Simulation summary

[DFT-PBEsol] Ni occupying an Al site at the coincidence-site-lattice Σ7 (321)[-111] symmetric tilt boundary in CsCl-type NiAl, one antisite atom per 0.92 nm² (remark: not checked against measurements): Rice-Wang change in the work of separation per antisite atom (negative if embrittling) (antisite atom at its most stable site on either fracture surface) = 0.56 eV
[DFT (r2SCAN)] Si substituting for Co at the Σ5 (310)[001] symmetric tilt grain boundary in fluorite CoSi2, one antisite atom per 0.89 nm² (remark: not checked against measurements; the host has moments that may be an artifact; the fracture surfaces are metastable): Rice-Wang change in the work of separation per antisite atom (negative if embrittling) (antisite atom at its most stable site on either fracture surface) = -0.99 eV, change in the work of separation per area (antisite atom at its most stable site on either fracture surface) = -0.18 J/m², free-surface segregation energy from a substitutional site in bulk CoSi2 (negative if bound) (antisite atom at its most stable site on either fracture surface) = -2.23 eV
[DFT (r2SCAN)] Ru substituting for Al at the coincidence interface of RuAl(110) with Ti(0001), one antisite atom per 1.26 nm², matched at 10:18 surface cells, rotated by 5.3°, Ti strained by -2.2% and -4.2% (remark: this method missed its lab check; an idealized interface, with no sites tried inside the Ti; a lower structure may exist; a lower, rearranged form isn't counted; the conductor would break within itself first): Rice-Wang change in the work of separation per antisite atom (negative if embrittling) (antisite atom on the RuAl fracture surface) = 0.37 eV, change in the work of separation per area (antisite atom on the RuAl fracture surface) = 0.05 J/m²
[DFT (r2SCAN)] Si substituting for Co at the coincidence interface of Si-terminated CoSi2(111) with Ru(0001), one antisite atom per 0.86 nm², matched at 7:13 surface cells, rotated by 5.2°, Ru strained by 2% and 2% (remark: this method missed its lab check; an idealized interface, with no sites tried inside the Ru; the conductor would break within itself first): Rice-Wang change in the work of separation per antisite atom (negative if embrittling) (antisite atom on the CoSi2 fracture surface) = -0.48 eV, change in the work of separation per area (antisite atom on the CoSi2 fracture surface) = -0.09 J/m²
[RPBE] Ti on the Si site at the (113) twin boundary in C54 TiSi2, one antisite atom per 0.72 nm², with a the shortest axis and c the longest (remark: not checked against measurements; the fracture surfaces are metastable): Rice-Wang change in the work of separation per antisite atom (negative if embrittling) (antisite atom at its most stable site on either fracture surface) = -0.25 eV
[DFT (r2SCAN)] Al substituting for Cu at the metastable form of the coincidence interface of Al-terminated θ-CuAl2(001) with N-terminated WC-type TaN(0001), one antisite atom per 1.08 nm², matched at 3:15 surface cells, rotated by 15°, TaN strained by 0.1% and -3.7% (remark: this method missed its lab check; an idealized interface, with no sites tried inside the TaN; the clean interface may be only metastable; a lower structure may exist; the fracture surfaces are metastable; the conductor would break within itself first): Rice-Wang change in the work of separation per antisite atom (negative if embrittling) (antisite atom on the CuAl2 fracture surface) = 0.02 eV, change in the work of separation per area (antisite atom on the CuAl2 fracture surface) = 0.00 J/m²
[rev-vdW-DF2] Si substituting for Co at the coincidence interface of Si-terminated CoSi2(111) with two sheets of graphene, one antisite atom per 1.10 nm², matched at 3:7 surface cells, rotated by 10.9°, graphene strained by 0.1% and 0.1% (remark: the same calculation in r2SCAN missed its lab check; an idealized interface, with no sites tried inside the graphene): Rice-Wang change in the work of separation per antisite atom (negative if embrittling) (antisite atom on the CoSi2 fracture surface) = 0.03 eV
[RPBE] Co substituting for Si at the coincidence interface of B20 CoSi(001) with TiN(001), one antisite atom per 0.77 nm², matched at 4:9 surface cells, rotated by 0°, TiN strained by -2.4% and -2.4% (remark: the same calculation in r2SCAN missed its lab check; an idealized interface, with no sites tried inside the TiN; the interface was relaxed in a higher electronic state; the host has moments that may be an artifact): Rice-Wang change in the work of separation per antisite atom (negative if embrittling) (antisite atom on the CoSi fracture surface) = 0.76 eV
[RPBE] Sc substituting for Al at the coincidence interface of Al3Sc(111) with Ru(0001), one antisite atom per 0.87 nm², matched at 3:13 surface cells, rotated by 16.1°, Ru strained by 2.7% and 2.7% (remark: the same calculation in r2SCAN missed its lab check; an idealized interface, with no sites tried inside the Ru; the conductor would break within itself first): Rice-Wang change in the work of separation per antisite atom (negative if embrittling) (antisite atom on the Ru fracture surface) = -0.13 eV
[DFT-PBEsol] Σ5 (310)[001] symmetric tilt coincidence-site-lattice boundary in CsCl-type RhAl with Rh occupying the Al site, one antisite atom per 0.84 nm² (remark: not checked against measurements): Rice-Wang change in the work of separation per antisite atom (negative if embrittling) (antisite atom at its most stable site on either fracture surface) = 0.27 eV
[DFT (r2SCAN)] Al substituting for Cu at the (101)[010] symmetric tilt grain boundary in θ-CuAl2, one antisite atom per 0.92 nm² (remark: not checked against measurements; a lower structure of the clean boundary exists): Rice-Wang change in the work of separation per antisite atom (negative if embrittling) (antisite atom at its most stable site on either fracture surface) = -0.62 eV, change in the work of separation per area (antisite atom at its most stable site on either fracture surface) = -0.11 J/m², free-surface segregation energy from a substitutional site in bulk CuAl2 (negative if bound) (antisite atom at its most stable site on either fracture surface) = -0.64 eV
[DFT-PBEsol] Si_W at the (112)[1-10] symmetric tilt grain boundary in C11b WSi2, one antisite atom per 0.82 nm² (remark: not checked against measurements): Rice-Wang change in the work of separation per antisite atom (negative if embrittling) (antisite atom at its most stable site on either fracture surface) = -1.63 eV
[DFT (r2SCAN)] NiSi (MnP-type), (110) twin boundary, Si on Ni site, one antisite atom per 0.68 nm² (remark: not checked against measurements; the fracture surfaces are metastable): Rice-Wang change in the work of separation per antisite atom (negative if embrittling) (antisite atom at its most stable site on either fracture surface) = -1.85 eV, change in the work of separation per area (antisite atom at its most stable site on either fracture surface) = -0.44 J/m², free-surface segregation energy from a substitutional site in bulk NiSi (negative if bound) (antisite atom at its most stable site on either fracture surface) = -2.29 eV